DFT results

Task: estimate the hybrid DFT (HSE06) result for CsScTe4 in P4/nbm.
Answer: calculated bandgap 0.40 eV

Task: estimate the r²SCAN+rVV10 result for ZnSb2O4 in Pbcm.
Answer: calculated bandgap 2.48 eV